Simulation summary

When substitutional Ta on the Co site at the coincidence-site interface of Si-terminated CoSi$_2$(111) and β-Si$_3$N$_4$(0001) (most stable site, one solute atom per 0.49 nm², matched at 4:1 surface cells, rotated by 0°, Si3N4 strained by -1.2% and -1.2%) is calculated with DFT (r2SCAN) (remark: an idealized interface, with no sites tried inside the Si3N4), the shortest Ta-Si distance from the solute is 2.37 angstrom, the shortest Ta-Co distance from the solute is 3.24 angstrom, the Bader charge of solute Ta is 0.79 e and the Voronoi cell volume of the Ta solute is 16.2 Å3.